DFT results

rev-vdW-DF2 gives HgSiPH (P3m1) a theoretical smallest direct gap of 1.713 eV.

r²SCAN-L gives Ti2VMoC4 (P2/m) a density of states within about 0.2 eV of the Fermi level of 0.406 states/eV per atom.

PBEsol predicts that Cu3 Mo3 Ru2 (Amm2, no. 38) has a density of 10.42 g/cm³, a mean distance to the nearest neighbour of 2.581 Å, a lattice constant a of 4.294 Å, a lattice constant b of 5.348 Å, a lattice constant c of 9.447 Å and a mean distance from the Ru site to its 12 nearest neighbours of 2.678 Å.

HISS gives Cr1 Pt2 W1 (C2/m, no. 12) (remark: doubtful) a volume of 15.0 Å³/atom.

HSE06+D3 predicts that Hf2S3Se (Pm) (-0.75% biaxial strain in the (100) plane) has a lowest optical phonon at the zone centre (negative if imaginary) of 58.84 cm⁻¹.

sX-LDA gives Li3As (Pm-3n) (on the lattice of Li3P) a theoretical smallest direct gap of 1.138 eV.

r²SCAN predicts that Cl6 Na1 Rb1 Sn2 (R3, no. 146) has a formation energy of -1.55 eV/atom.

r²SCAN+D3(BJ)-ATM gives Cs1 Lu1 Se2 (P6<sub>3</sub>/mmc, no. 194) a lowest optical phonon at the zone centre (negative if imaginary) of 30.97 cm⁻¹, a mean electronic relative permittivity of 5.186, a long-wavelength refractive index (mean over directions) of 2.277 and a birefringence (extraordinary less ordinary index) of -0.155.